Calculated properties

Within LDA, BaPdIn (P-6m2) is found to have a volume of 28 Å³/atom. Within r2SCAN+rVV10, PdTi5 (No. 65) is found to have a volume of 16 Å³/atom. Within HSE06, Hf3ZrCN2 (I4mm) is found to have a volume of 14 Å³/atom. Within r2SCAN, Li2Rb2SSe (No. 99) is found to have a volume of 25 Å³/atom. Within MS0, CaAs2 (No. 11) is found to have a volume of 23 Å³/atom. Within PBEsol, AlHf2Si2 (No. 71) (+1.6% biaxial strain in the (010) plane) is found to have a volume of 17 Å³/atom. Within MACE-MPA-0 (machine-learned potential), CuGaSSe (I212121) is found to have a volume of 21 Å³/atom. ordered CdSe0.75S0.25 (No. 215) was studied in r2SCAN, where its volume equals 28 Å³/atom.